Simulation summary

cesium hexachlororuthenate(1 1 0) surface (Fm-3m, No. 225), 10.7 Å film by AM05 -> calculated band gap 0.00 eV
Ag<sub>2</sub>In(0 0 1) surface (Pnma, No. 62), 13.2 Å film by DFT-HSE06 -> calculated band gap 0.00 eV
RaCd<sub>2</sub>P<sub>2</sub>(11-20) surface (P-3m1, No. 164), 4.4 Å film by DFT-r2SCAN -> calculated band gap 1.24 eV
VSn<sub>4</sub>Se<sub>10</sub> (C2/m, No. 12), two-dimensional crystal, 1 layer by PBEsol+DMFT -> calculated band gap 0.00 eV
neodymium(III) bromide (Cmcm, No. 63), two-dimensional crystal, 2 layers by HSE03 -> calculated band gap 2.43 eV
MgAg3Zn3, (0001) film, about 9 Å thick (on the ordered crystal's own axes), with Hg for the outermost Ag by DFT-HSE06 -> calculated band gap 0.00 eV
CaCu<sub>2</sub>Ge(10-10) surface (P6<sub>3</sub>/mmc, No. 194), 7.1 Å film by r2SCAN+SOC -> calculated band gap 0.00 eV
BaSiF6 (Fm-3m), (110) surface, 9.0 Å film by r2SCAN+D4 -> calculated band gap 5.76 eV